Computed values

Calculations on B$_{3}$P$_{2}$Sb [Imm2] with PET-OMAD-S (machine-learned potential) yield an incompressibility of 137 GPa.
Calculations on Ti$_{2}$CuIn [P4/mmm] with DFT-HSE06 yield an incompressibility of 114 GPa.
Calculations on WIr [P4/mmm] with DFT-PBEsol yield an incompressibility of 368 GPa.
With DFT-PBEsol, we obtain for Sr$_{2}$Co$_{2}$GaGe [P4mm] an incompressibility of 28 GPa.
With DFT-PBEsol, we obtain for SnSi$_{3}$CGe$_{3}$ [P3m1] an incompressibility of 88 GPa.
With PET-OMAD-S (machine-learned potential), we obtain for TiNb$_{2}$Mo$_{2}$N$_{5}$ [P3m1] an incompressibility of 303 GPa.
Calculations on Ba4N2HI [R-3m] with AM05 yield an incompressibility of 36 GPa.
Calculations on Hf$_{3}$InN [Pm-3m] with PET-OMat-S (machine-learned potential) yield an incompressibility of 141 GPa.
Calculations on MgHg2ZnTe4 [P-4m2] with DFT-PBEsol yield an incompressibility of 42 GPa.
With MACE-MPA-0 (machine-learned potential), we obtain for Au2ZnSb [R3m] an incompressibility of 76 GPa.
With DFT-PBEsol, we obtain for Ti$_{4}$GaSi [I422] an incompressibility of 136 GPa.
Calculations on HfTa$_{3}$CN$_{3}$ [Pm-3m] with HSE03 yield an incompressibility of 338 GPa.